At the r²SCAN level, orthorhombic YRhC2 in Amm2 shows a ħω_p of 2.49 eV, an RMS Fermi velocity of 4.14 ×10⁵ m/s, an electrical resistivity times electron MFP of 34.2 ×10⁻¹⁶ Ω m², a smallest principal plasma frequency of 2.17 eV, a maximum Drude plasma frequency of 3.02 eV and a ρ × λ (best axis) of 23.0 ×10⁻¹⁶ Ω m².